At the r²SCAN level, the (001) surface of MgRh2IrGaGe (Pnma) shows an adsorption energy of whole H2O in r2SCAN of -0.79 eV.

According to HSE, Li2GeSe3 (Cmc2_1) has a calculated band gap of 2.6 eV.

According to HSE, Tl2ReTc3O16 (P-1) has a calculated least direct gap of 2.91 eV and a calculated band gap with spin-orbit coupling of 2.90 eV.

At the r2SCAN+rVV10 level, CsGa3Te4 (Cmmm) shows a net moment of 0.0 μB/atom.

According to vdW-DF-cx, Ti3Cu2CdGa6 (P4/mmm) has a calculated band gap of 0.0 eV.

According to r2SCAN+U, Ca2Cu6Pt7AuO24 (P-1) (remark: the magnetic order is undecided) has a largest atomic moment of 0.74 μB, a size of the spin polarisation at Fermi level of 84 % and a lead of parallel spins over the best other order of -2 meV per magnetic atom.

According to r²SCAN, ZnScGaTiO6 (P-1) has an energy of formation of -2.8 eV/atom.

According to r2SCAN+rVV10, Dy3CdO2(BH4)2Br3F2 (P3) (remark: or more) has an electron mass in the heaviest direction of 50 mₑ and a hole mass in the heaviest direction of 50 mₑ.